Calculated properties

Al₂O₃ on the Ga-terminated GaAs(001) surface, Ga atom (bonded to 2 O at 1.85 to 1.95 Å and 2 As at 2.46 to 2.48 Å; 0.5 Å into the GaAs from the interface) in a stack; HSE06 ΔSCF (remark: atoms' shifts narrowly missed their lab check; one small model of the interface); Ga 2p BE shift (reference: mean peak position inside the GaAs): 0.43 eV